Simulation summary

[transition-state theory on r2SCAN+rVV10 (no better than guessing on published processes)] bare Ru(0001) versus amorphous SiO2 with 4.1 OH per nm², initial uptake of (tert-butylimido)tris(dimethylamido)tantalum after the inhibitor aniline (100 Pa; a layer with a one-molecule gap in each cell wherever it stays), precursor at 10 Pa (remark: this method missed its lab check on sticking probabilities; first steps on ideal surfaces, not a film's selectivity; one patch of a glass that a learned potential made; the slab has a lower form; this approach missed its lab check on selectivity; uptake on Ru(0001) may be too high): log10 of the relative uptake rate on Ru(0001) versus SiO2 at 150 °C = 0.0, log10 of the relative uptake rate on Ru(0001) versus SiO2 at 250 °C = 0.0, log10 of the relative uptake rate on Ru(0001) versus SiO2 at 350 °C = 0.1